First-principles data

## otherwise unpassivated InSb(110) surface, reaction H2(g) + Cl* → H* + HCl(g) (exchange with a surface group; the molecule's H atom bonds to the surface group's Cl atom, and the rest of the molecule stays on the surface) at a surface In atom, H adsorbed on a neighbouring Sb atom, 1.80 nm² slab cell
transition-state theory on ωB97M-V//r2SCAN+rVV10 results
remark: not checked against measurements; the products lie above the transition state
log10 of the gas-surface reaction rate in s⁻¹ per free site at a reactant gas pressure of 1 Torr and 300 °C: -3.5
log10 of the gas-surface reaction rate in s⁻¹ per free site at a reactant gas pressure of 1 Torr and 400 °C: -2.4
log10 of the gas-surface reaction rate in s⁻¹ per free site at a reactant gas pressure of 1 Torr and 500 °C: -1.5

## H-terminated InN(0001)-(2×2) with N adatoms, reaction SiH4(g) + H* → SiH3* + H2(g) (exchange with a surface group; the molecule's Si atom gives one of its own H atoms to the leaving group, and takes the surface's) at a surface N adatom, A = 1.30 nm² per surface cell
transition-state theory on rev-vdW-DF2//r2SCAN+rVV10 results
remark: not checked against measurements; a higher saddle may lie on the way
log10 of the gas-surface reaction rate in s⁻¹ per free site at a reactant gas pressure of 1 Torr and 400 °C: -7.5
log10 of the gas-surface reaction rate in s⁻¹ per free site at a reactant gas pressure of 1 Torr and 550 °C: -4.7
log10 of the gas-surface reaction rate in s⁻¹ per free site at a reactant gas pressure of 1 Torr and 700 °C: -2.7
log10 k_int (k_int in s⁻¹, from an intermediate) at 400 °C: -8.4
log10 k_int (k_int in s⁻¹, from an intermediate) at 550 °C: -4.0
log10 k_int (k_int in s⁻¹, from an intermediate) at 700 °C: -1.0

## α-cristobalite SiO2(101) slab with 4.9 single Si–OH groups per square nanometer of surface, reaction Mg-O-H* + ZnEt2 → Mg-O-ZnEt* + C2H6 (next cycle's ligand exchange; following O-H* + MgCp2 → O-Mg(C5H5)* + CpH and then O-Mg(C5H5)* + H2O → O-Mg(OH)* + CpH; the grafted Mg is bonded to two O and one OH of the surface), in-plane supercell area of 1.63 nm²
transition-state theory on rev-vdW-DF2//r2SCAN+rVV10 results
remark: r2SCAN+rVV10 missed its lab check on barriers; other bonds change too; the starting surface has a lower form
log10 of the pseudo-first-order rate constant (s⁻¹) for reaction of a free site with the gas at 1 Torr and 400 °C: 4.1
base-10 logarithm of the forward reaction rate constant (s⁻¹) from the adsorbed complex at 100 °C: 11.1
base-10 logarithm of the forward reaction rate constant (s⁻¹) from the adsorbed complex at 200 °C: 11.4
base-10 logarithm of the forward reaction rate constant (s⁻¹) from the adsorbed complex at 300 °C: 11.6
base-10 logarithm of the forward reaction rate constant (s⁻¹) from the adsorbed complex at 400 °C: 11.8

## (NH2 + H)/AlN(10-10) at a coverage of one NH2 on each surface Al and one H on each surface N, reaction N-AlEt2* + NH2 → N-AlEt(CH2CH2)* + NH3 (hydrogen abstraction by a radical; following N-H* + AlEt3 → N-AlEt2* + C2H6; the grafted Al is bonded to one N and one NH2 of the surface), in-plane supercell area of 0.93 nm²
transition-state theory on RPBE//r2SCAN+rVV10 results
remark: not checked against measurements
log10 of the pseudo-first-order rate constant (s⁻¹) for reaction of a free site with the gas at 1 Torr and 100 °C: 2.9
log10 of the pseudo-first-order rate constant (s⁻¹) for reaction of a free site with the gas at 1 Torr and 200 °C: 3.0
log10 of the pseudo-first-order rate constant (s⁻¹) for reaction of a free site with the gas at 1 Torr and 300 °C: 3.1
log10 of the pseudo-first-order rate constant (s⁻¹) for reaction of a free site with the gas at 1 Torr and 400 °C: 3.2

## hydrogen-covered germanium (111) surface, reaction Si2Cl6(g) + H* → SiCl3* + SiHCl3(g) (exchange with a surface group; the two bonds swap partners) at a surface Ge atom, A = 1.25 nm² per surface cell
transition-state theory on RPBE//r2SCAN+rVV10 results
remark: not checked against measurements
log10 of the gas-surface reaction rate in s⁻¹ per free site at a reactant gas pressure of 1 Torr and 300 °C: -27.5
log10 of the gas-surface reaction rate in s⁻¹ per free site at a reactant gas pressure of 1 Torr and 400 °C: -23.2
log10 of the gas-surface reaction rate in s⁻¹ per free site at a reactant gas pressure of 1 Torr and 500 °C: -20.1

## 2×1-reconstructed Si(001) with all other surface sites terminated by Cl, reaction Si2Cl6(g) → Si2Cl5* + Cl* (dissociative adsorption) at the two atoms of one dimer (bare Si and bare Si), in-plane supercell area of 2.36 nm²
transition-state theory on HSE06-D3(BJ)//r2SCAN+rVV10 results
remark: r2SCAN+rVV10 missed its lab check on barriers
log10 of the pseudo-first-order rate constant (s⁻¹) for reaction of a free site with the gas at 1 Torr and 400 °C: 2.0
log10 of the pseudo-first-order rate constant (s⁻¹) for reaction of a free site with the gas at 1 Torr and 600 °C: 1.6
log10 of the pseudo-first-order rate constant (s⁻¹) for reaction of a free site with the gas at 1 Torr and 800 °C: 1.4
log10 of the pseudo-first-order rate constant (s⁻¹) for reaction of a free site with the gas at 1 Torr and 1000 °C: 1.3
base-10 logarithm of the forward reaction rate constant (s⁻¹) from the adsorbed complex at 400 °C: 8.5
base-10 logarithm of the forward reaction rate constant (s⁻¹) from the adsorbed complex at 600 °C: 9.3

## β-phase Si3N4(0001) with surface densities of 6.0 nm⁻² for fluorine and 6.0 nm⁻² for NH, ligand transfer F* + In(CH3)3 → CH3* + InF(CH3)2, which hands CH3 to a top Si atom (originally bonded to 3 N and 1 F), surface area of 1.50 nm² per cell
transition-state theory on ωB97M-V//r2SCAN+rVV10 with a CCSD(T) cluster correction results
remark: r2SCAN+rVV10 missed its lab check on barriers; a higher saddle may lie on the way
log10 of the rate of passing over the activation barrier in s⁻¹ per available site, gas reactant at 1 Torr, 150 °C: -17.7
log10 of the rate of passing over the activation barrier in s⁻¹ per available site, gas reactant at 1 Torr, 250 °C: -14.6
log10 of the rate of passing over the activation barrier in s⁻¹ per available site, gas reactant at 1 Torr, 350 °C: -12.4
log10 of the surface reaction rate constant in s⁻¹ at 150 °C, from the adsorbed state: -11.5
log10 of the surface reaction rate constant in s⁻¹ at 250 °C, from the adsorbed state: -7.2
log10 of the surface reaction rate constant in s⁻¹ at 350 °C, from the adsorbed state: -4.3

## otherwise H-passivated C(110) diamond surface, reaction H(g) + CH3* → CH4(g) (abstraction by a radical) at a surface C atom, H adsorbed on a neighbouring C atom, 1.07 nm² slab cell
transition-state theory on HSE06-D3(BJ)//r2SCAN+rVV10 results
remark: r2SCAN+rVV10 missed its lab check on barriers
log10 of the gas-surface reaction rate in s⁻¹ per free site at a reactant gas pressure of 1 Torr and 700 °C: 0.1
log10 of the gas-surface reaction rate in s⁻¹ per free site at a reactant gas pressure of 1 Torr and 900 °C: 1.0
log10 of the gas-surface reaction rate in s⁻¹ per free site at a reactant gas pressure of 1 Torr and 1100 °C: 1.7